Simulation summary

Q: What does r²SCAN give for Ba2FeNbO6 (P4/mmm, tetragonal) (alternating spin-up and spin-down (100) planes)?
A: The magnetization M is 0.00 μB/atom.

Task: estimate the PBE+U result for Ba4Ti2MnO10 (I4/mmm, tetragonal).
Answer: magnetization M 0.21 μB/atom

Q: What does PBEsol give for Na2Mn2AsP (P4mm) (remark: not the ground state)?
A: The magnetization M is 0.51 μB/atom.

Q: What does PBE give for CoAgSnSb (Pmn2_1, orthorhombic)?
A: The magnetization M is 0.16 μB/atom.

Q: What does PBEsol give for CoCu (P-6m2, hexagonal) ([11-20] axis strained uniaxially by -0.8%)?
A: The magnetization M is 0.83 μB/atom.

Task: estimate the LAK result for FeO (Fm-3m, cubic) (ε_biax = +0.5% in the (001) plane).
Answer: magnetization M 2.00 μB/atom

Q: What does PBE give for Zr2Fe3Ge (P6_3/mmc, hexagonal)?
A: The magnetization M is 0.68 μB/atom.

Task: estimate the PBE result for RbKHo2S4 (C2/m, monoclinic).
Answer: magnetization M 1.00 μB/atom

Q: What does LDA give for LuFeTe3 (Pm-3m, cubic) (remark: doubtful)?
A: The magnetization M is 0.33 μB/atom.

Task: estimate the PBE+D3(BJ) result for RuRhBr6 (P-31m).
Answer: magnetization M 0.12 μB/atom

Q: What does vdW-DF-cx give for VMoBr6 (P-31m)?
A: The magnetization M is 0.45 μB/atom.

Task: estimate the PBEsol result for La2TiFeO6 (P4/mmm, tetragonal).
Answer: magnetization M 0.14 μB/atom

Q: What does HSE06 give for CrBr2 (P42/mnm) (at 3 GPa)?
A: The magnetization M is 1.33 μB/atom.

Task: estimate the PBE+U result for CsVS2O6 (Cc, monoclinic).
Answer: magnetization M 0.20 μB/atom

Q: What does PBE give for Pt5Co4Pd (P4/m, tetragonal)?
A: The magnetization M is 0.97 μB/atom.

Q: What does PBE+U give for Eu2Fe17B3 (R-3m, rhombohedral)?
A: The magnetization M is 0.99 μB/atom.